Computed values

DFT (r2SCAN) gives orthorhombic CaNi5N4 (Pmm2) a max. atomic moment of 0.85 μB, a saturation magnetization of 0.10 T, an abs(P(E_F)) of 29 % and an energy of the lowest non-ferromagnetic order relative to the ferromagnetic state of -10 meV per magnetic atom. DFT (r2SCAN) gives CaNi3Se4 (R-3m) a max. atomic moment of 1.30 μB and a saturation magnetization of 0.00 T. DFT (r2SCAN) predicts that monoclinic Ni2BeSi (P2_1) has a bulk modulus of 204 GPa. DFT (r2SCAN) predicts that trigonal MnRe2O6 (P-31m) has a max. atomic moment of 2.50 μB, a saturation magnetization of 0.00 T, an abs(P(E_F)) of 0.00 % and an energy of the lowest non-ferromagnetic order relative to the ferromagnetic state of -21.2 meV per magnetic atom. DFT (r2SCAN) predicts that Zr4MnBi2 (I4/mcm) has a net spin moment of 0.00 μ_B/atom. DFT (PBEsol) predicts that cubic Mo3Fe (Pm-3n) has a V/N of 14.2 Å³/atom. r2SCAN+rVV10 gives tetragonal NaCdOF (P4/mmm) a formation energy per atom of -2.06 eV atom⁻¹. DFT (r2SCAN) gives orthorhombic LaCoGe2 (Cmcm) a net spin moment of 0.00 μ_B/atom.